DFT results

Within r2SCAN+rVV10, the reaction O-Mn(C5H5)* + H2S → O-Mn(SH)* + CpH (co-reactant's ligand exchange; following O-H* + MnCp2 → O-Mn(C5H5)* + CpH; the grafted Mn is bonded to one O and one OH of the surface) on hydroxylated (101) surface of α-cristobalite SiO2, 4.9 OH nm⁻², all single silanols (1.63 nm² cell) (remark: the reference surface isn't in its lowest form; the reference surface relaxed to a lower form) is found to have a d(H–C) at the TS (bond formed) of 1.59 Å, a d(Mn–S) at the TS (bond formed) of 2.50 Å, a d(S–H) at the TS (bond cleaved) of 1.54 Å, a TS bond length r(Mn–C), shortest of 5 bonds broken in the reaction of 2.29 Å, a length of the longest of 5 scissile Mn–C bonds in the TS geometry of 3.25 Å and a lower bound on ν_imag at the transition state of 419 cm-1.